With LAK on r2SCAN geometries, we obtain for a Ga atom (bonded to 4 O; 2.58 Å from the defect) at an O vacancy holding two H (charge +2; as one H on metal and a hydroxyl; the missing O was bonded to 2 In, 1 Ga and 1 Zn; nearest metals In at 2.0 Å, Zn at 2.1 Å, Ga at 2.3 Å, In at 2.8 Å and Zn at 3.2 Å) in amorphous InGaZnO4 (remark: such values missed their lab check; a learned potential made the glass; the sign means little, as η is near 1) a gallium-71 quadrupolar coupling C_Q of -19.0 MHz.